Computed values

Formula  Symmetry  Functional  Lattice parameter a [Å]  Unit cell dimension c [Å]  ρ [g/cc]  Mean nearest-neighbor separation [Å]  Distance from molybdenum to the closest atom in its first coordination shell [Å]  Distance from molybdenum to the furthest atom in its first coordination sphere [Å]
ordered W0.5Mo0.5N  P-3m1, No. 164  DFT-PBE  2.857  5.751  12.57  2.186  2.193  2.193